DFT results

When CuLa₂P₄Pd₃ (P4̄m2) is calculated with DFT-r2SCAN, the ⟨q_Bader⟩(La) is 1.65 e, the ⟨q_Bader⟩(Pd) is -0.36 e, the ⟨q_Bader⟩(Cu) is 0.18 e and the ⟨q_Bader⟩(P) is -0.60 e.
When AuMg₅ (P6̄2m) is calculated with DFT-r2SCAN, the atomic volume is 19.9 Å³/atom.